* tetragonal tungsten disilicide in I4/mmm, tetragonal: DFT (r2SCAN) lowest zone-center optical phonon frequency (negative if imaginary) 265.2 cm^-1
* orthorhombic intermetallic Ni2PdIn3 in Cmmm, orthorhombic, biaxially strained by +1% in the (001) plane: WC atomic volume 18 Å3/atom
* orthorhombic tungsten molybdenum rhenium selenide (WMo2ReSe8) in Pmm2, orthorhombic: DFT (LDA) atomic volume 19 Å3/atom
* monoclinic intermetallic Fe6Co2PtNi3 in Pm, monoclinic, biaxially strained by +1.2% in the (001) plane: DFT-PBE atomic volume 12 Å3/atom